Simulation summary

DFT-PBEsol gives CdZn₂Ga₂O₆ in R3m, No. 160 a density ρ of 6.135 g/cm³, an average nearest-neighbor distance of 1.983 Å, a cell length a of 3.233 Å, a cell parameter along the c axis of 42.92 Å and an average distance from the Ga site to the atoms in its nearest-neighbour shell of 2.011 Å.
DFT-HSE06 gives CdZrCSe in P3m1 (-1% uniaxial strain along [0001]) a theoretical band-gap energy of 1.57 eV.